DFT results

We ran PBEsol on the tetragonal SnV2 (100) surface (space group I4/mmm, #139) (t_film = 6.5 Å) and found that its surface energy is 2.2 J/m².

When the rhombohedral Pt2CoRh (10-10) surface (space group R-3m, #166) (t_film = 7.8 Å) is calculated with MACE-MPA-0 (machine-learned potential), the surface energy is 2.0 J/m².

When the orthorhombic Al2La2Ge (100) surface (space group Cmcm, #63) (t_film = 4.1 Å) is calculated with rMS-RPBEl (remark: doubtful: it includes the strain energy of another functional's geometry), the surface energy is 0.9 J/m².

We ran HSE06 on a (001)-oriented surface of orthorhombic Gd2Te3 (gadolinium sesquitelluride) (space group Pnma, #62) (t_film = 11.6 Å) (remark: doubtful: it includes the strain energy of another functional's geometry) and found that its surface energy is 0.7 J/m².

We ran HSE06 on the tetragonal AgCoY2 (110) surface (space group P4/mmm, #123) (t_film = 7.1 Å) (remark: doubtful: it includes the strain energy of another functional's geometry) and found that its surface energy is 1.2 J/m².

When the tetragonal Ni4Pt4Fe (100) surface (space group I4/mmm, #139) (t_film = 7.8 Å) is calculated with HSE06 (remark: doubtful: it includes the strain energy of another functional's geometry), the surface energy is 2.1 J/m².

We ran MACE-MPA-0 (machine-learned potential) on the orthorhombic lanthanum titanium trioxide (100) surface (space group Pnma, #62) (t_film = 11.2 Å) and found that its surface energy is 1.0 J/m².

When the tetragonal Cu5AgPt4 (101) surface (space group P4/mmm, #123) (t_film = 5.4 Å) is calculated with optPBE-vdW (remark: doubtful: it includes the strain energy of another functional's geometry), the surface energy is 1.7 J/m².

When the hexagonal SnTi4PN2 (11-20) surface (space group P-6m2, #187) (t_film = 7.8 Å) is calculated with vdW-DF3-opt2 (remark: doubtful: it includes the strain energy of another functional's geometry), the surface energy is 2.0 J/m².

We ran MACE-MPA-0 (machine-learned potential) on the (11-20) surface of Cd2Hg2SSe3 (space group P3m1) (10.7 Å film) and found that its surface energy is 0.2 J/m².

We ran r2SCAN+rVV10 on the tetragonal Al3V2 (110) surface (space group P4/m, #83) (t_film = 8.5 Å) and found that its surface energy is 2.5 J/m².

When the monoclinic Ni7Pt3 (100) surface (space group C2/m, #12) (t_film = 12.8 Å) is calculated with r²SCAN, the surface energy is 2.2 J/m².

When the tetragonal AlGa4La5 (101) surface (space group P4/mmm, #123) (t_film = 14.6 Å) is calculated with r²SCAN, the surface energy is 1.1 J/m².

When the tetragonal MoWTa (100) surface (space group I4mm, #107) (t_film = 12.7 Å) is calculated with r2SCAN+SOC, the surface energy is 3.9 J/m².

We ran PET-MAD-S 1.6 (machine-learned potential) on the (110) surface of Zr3Ti2Zn (space group P4/mmm) (4.3 Å film) and found that its surface energy is 1.6 J/m².

We ran HSE06 on the tetragonal Cr8Mo (101) surface (space group I4/mmm, #139) (t_film = 10.8 Å) (remark: doubtful: it includes the strain energy of another functional's geometry) and found that its surface energy is 3.8 J/m².

We ran PET-OMat-S (machine-learned potential) on the orthorhombic Mo4NbTi (010) surface (space group Cmmm, #65) (t_film = 14.3 Å) and found that its surface energy is 3.6 J/m².

When the orthorhombic SnCa2Se4 (010) surface (space group Pbam, #55) (t_film = 17.5 Å) is calculated with PBEsol, the surface energy is 0.6 J/m².

When the monoclinic CuHf2Ge (010) surface (space group P2_1/m, #11) (t_film = 3.7 Å) is calculated with MACE-MPA-0 (machine-learned potential), the surface energy is 1.7 J/m².

When the hexagonal Cu2Ti (10-10) surface (space group P6/mmm, #191) (t_film = 3.6 Å) is calculated with PET-OMat-S (machine-learned potential), the surface energy is 2.0 J/m².

When the hexagonal Al3Ga2PtSc3 (10-10) surface (space group P-62m, #189) (t_film = 5.8 Å) is calculated with MACE-MPA-0 (machine-learned potential), the surface energy is 1.4 J/m².

When the (110) surface of Heusler HfPd2Al (space group Fm-3m) (9.0 Å film) is calculated with AM05 (remark: doubtful: it includes the strain energy of another functional's geometry), the surface energy is 1.8 J/m².

When a (100)-oriented surface of orthorhombic TlNiO3 (thallium nickelate) (space group Pnma, #62) (t_film = 5.3 Å) is calculated with PBEsol, the surface energy is 0.9 J/m².

When a (001)-oriented surface of monoclinic SrSeO3 (strontium selenite) (space group P2_1/m, #11) (t_film = 6.2 Å) is calculated with HSE06, the surface energy is 0.2 J/m².

We ran PBEsol+D3 on the orthorhombic MgBaSi (010) surface (space group Pnma, #62) (t_film = 7.1 Å) and found that its surface energy is 1.1 J/m².

When the rhombohedral Co4Fe (0001) surface (space group R-3m, #166) (t_film = 4.0 Å) is calculated with optB88-vdW (remark: doubtful: it includes the strain energy of another functional's geometry), the surface energy is 3.0 J/m².

When the tetragonal Zn3Ni2Nb (101) surface (space group P4/mmm, #123) (t_film = 10.9 Å) is calculated with HSE06 (remark: doubtful: it includes the strain energy of another functional's geometry), the surface energy is 2.0 J/m².

When the hexagonal SnHf4C2Se (11-20) surface (space group P-6m2, #187) (t_film = 5.0 Å) is calculated with HSE06 (remark: doubtful: it includes the strain energy of another functional's geometry), the surface energy is 2.2 J/m².

When the (0001) surface of VIr3 (space group P63/mmc) (6.5 Å film) is calculated with BLYP (remark: doubtful: it includes the strain energy of another functional's geometry), the surface energy is 2.1 J/m².

When the tetragonal Pd2Pt3 (110) surface (space group I4/mmm, #139) (t_film = 7.8 Å) is calculated with WC (remark: doubtful: it includes the strain energy of another functional's geometry), the surface energy is 2.1 J/m².

When a (110)-oriented surface of cubic CsK2Sb (caesium potassium antimonide) (space group Fm-3m, #225) (t_film = 6.0 Å) is calculated with SCAN+rVV10 (remark: doubtful: it includes the strain energy of another functional's geometry), the surface energy is 0.3 J/m².

We ran HSE06 on the orthorhombic CuGeNO (010) surface (space group Pmc2_1, #26) (t_film = 6.7 Å) and found that its surface energy is 1.2 J/m².